Simulation summary

| Crystal | Space group | System | Theory | Result |
|---|---|---|---|---|
| quartz (SiO2) | P3221, No. 154 | C–vacancy defect pair (C_Si–Vac_O), charge state -2 | r²SCAN | Bader charge of one O atom 1.4 Å from the defect center -1.38 e; Bader charge of one O atom 1.8 Å from the defect center -1.45 e; Bader charge of one Si atom 1.8 Å from the defect center 2.94 e; Bader charge of one O atom 2.6 Å from the defect center -1.54 e; Bader charge of one O atom 2.8 Å from the defect center -1.63 e; Bader charge of one Si atom 2.9 Å from the defect center 3.21 e |
| monoclinic HfO2 | - | interstitial B atom, charge state +3 | r²SCAN | net Bader charge of one oxygen atom located 3.6 Å from the center of the defect, for the lower-valued of 2 kinds of site there -1.34 e; Bader charge on a single O atom at 3.6 Å from the defect centre, the higher of 2 distinct values there -1.28 e |
| corundum (Al2O3) | - | interstitial W atom, charge state 0 | r²SCAN | average Bader charge of 6 O atoms 2.2 Å from the defect center -1.64 e; average Bader charge of 2 Al atoms 2.2 Å from the defect center 2.41 e; average Bader charge of 6 Al atoms 2.8 Å from the defect center 2.51 e; Bader charge of one O atom 3.3 Å from the defect center -1.67 e; average Bader charge of 4 O atoms 3.6 Å from the defect center -1.68 e; average Bader charge of 2 Al atoms 4.7 Å from the defect center 2.50 e |
| ZnGaInO4 | P2/m, No. 10 | Se atom occupying an O lattice site, Ga and Zn ordered in rows, charge +2, on the O site with 2 Ga at 1.90 Å and 2 Zn at 1.99 to 2.34 Å, atom: O with 1 Se at 1.84 Å and 2 In at 2.16 to 2.48 Å, 1.8 Å from the defect | r²SCAN | net Bader charge on O in the ground state -1.12 e; defect-induced change in the Bader charge on oxygen 0.16 e |